Calculated properties

Task: estimate the HSE06@PBE result for NaLaOSe [R3m].
Answer: theoretical widest gap near the Fermi level 2.996 eV and theoretical gap between filled and empty levels 2.996 eV